Computed values

Task: estimate the r²SCAN+rVV10 result for the reaction MoCl5 → MoCl4* + Cl* at a full inhibitor layer of aniline (bound by aniline → C6H6N* + H*; 1.4 per nm²) on dehydrated amorphous SiO2 with 1.4 free OH groups per nm² and strained, exposed Si atoms (A = 1.45 nm² per cell) (remark: one patch of a glass that a learned potential made; the slab has a lower form).
Answer: Bader charge on the reacting Si atom in the transition state 3.24 e, Bader charge on the reacting O atom in the transition state -1.47 e, Bader charge on the reacting Mo atom in the transition state 2.12 e and Bader charge on the reacting Cl atom in the transition state -0.69 e

Q: What does r²SCAN+rVV10 give for the reaction AlCH3(g) + H* → AlH(CH3)* (insertion in a surface bond) at a surface Si atom at a step's edge on 4H-SiC(000-1) with bilayer steps and an adsorbed H layer (A = 2.62 nm² per surface cell)?
A: The Bader charge on the reacting Si atom in the transition state is 2.06 e, the Bader charge on the reacting H atom in the transition state is -0.71 e and the Bader charge on the reacting Al atom in the transition state is 1.51 e.

Q: What does r²SCAN+rVV10 give for the etch step (*N)2(*NH)SiF + HF(g) → (*N)2SiF2···*NH2 (HF adding across the Si-N back bond (to *NH); biaxially strained by -4%) on β-Si3N4(0001) with a mixed termination of 6.0 NH2 nm⁻² and 6.0 NH nm⁻² (simulation cell of 1.38 nm²) (remark: charges from the smooth valence density)?
A: The Bader charge on the reacting Si in the TS is 3.15 e, the Bader charge on the reacting N in the TS is -1.91 e, the Bader charge on the reacting F in the TS is -0.82 e and the Bader charge on the reacting H in the TS is 0.58 e.

Task: estimate the r²SCAN+rVV10 result for the reaction O-[C4H12NSi]* + HfCp(OMe)3 → O-Hf(C5H5)(OMe)2* + [C4H12NSi]OMe (HfCp(OMe)3 = (cyclopentadienyl)trimethoxohafnium) at a full inhibitor layer of bis(dimethylamino)dimethylsilane (bound by SiMe2(NMe2)2 + H* → SiC4H12N* + C2H7N; 1.7 per nm²), less one molecule per cell, on a-HfO2 slab with 6.7 surface OH per nm² (A = 1.19 nm² per cell) (remark: one patch of a glass that a learned potential made).
Answer: Bader charge on the reacting Si atom in the transition state 3.09 e and Bader charge on the reacting Hf atom in the transition state 2.59 e

Q: What does r²SCAN+rVV10 give for the reaction SiH2(NEt2)2 → SiH(NEt2)2* + H* (SiH2(NEt2)2 = bis(diethylamino)silane) on clean (110) surface of tungsten (A = 1.13 nm² per cell)?
A: The Bader charge on the reacting Si atom in the transition state is 1.89 e and the Bader charge on the reacting H atom in the transition state is -0.39 e.

Q: What does r²SCAN+rVV10 give for the reaction [C4H7O]* + Hf(NMe2)4 → NMe2* + [C4H7O]Hf(NMe2)3* (Hf(NMe2)4 = tetrakis(dimethylamido)hafnium) at a full inhibitor layer of butanal (bound by butanal → C4H7O* + H*; 3.8 per nm²), less one molecule per cell, on clean C54-TiSi2(001) (A = 1.57 nm² per cell) (remark: an unconfirmed saddle; the slab has a lower form)?
A: The Bader charge on the reacting Si atom in the transition state is -0.30 e, the Bader charge on the reacting O atom in the transition state is -1.17 e, the Bader charge on the reacting Hf atom in the transition state is 2.48 e and the Bader charge on the reacting N atom in the transition state is -1.19 e.

Task: estimate the r²SCAN+rVV10 result for the reaction MoCl5 → MoCl4* + Cl* at a full inhibitor layer of (dimethylamino)trimethylsilane (bound by SiMe3(NMe2) → SiC5H14N* + ½ H2; 0.9 per nm²) on NiSi(010) without adsorbates, in the Pnma convention that takes b as the shortest axis (A = 1.13 nm² per cell) (remark: an unconfirmed saddle; the slab has a lower form).
Answer: Bader charge on the reacting Si atom in the transition state 0.53 e, Bader charge on the reacting Mo atom in the transition state 1.35 e and Bader charge on the reacting Cl atom in the transition state -0.58 e

Task: estimate the r²SCAN+rVV10 result for the reaction O-SiMe3* + H2O → O-H* + SiMe3(OH) (inhibitor's displacement; following O-H* + SiMe3(NMe2) → O-SiMe3* + HNMe2; the grafted Si is bonded to one O of the surface) on hydroxylated α-Al2O3 substrate, (0001) face, bridging OH site density 15.3 nm⁻² (A = 1.37 nm² per surface cell) (remark: other bonds change too; the saddle covers only part of the step).
Answer: Bader charge on the reacting Si atom in the transition state 3.01 e and Bader charge on the reacting H atom in the transition state 0.63 e